[r2SCAN meta-GGA] Sr8Ru4WTeO24 (P2/m): theoretical density = 6.12 g/cc, decomposition energy ΔEd (compound minus competing phases) = 27 meV/atom, cohesive energy Ec = 5.35 eV atom⁻¹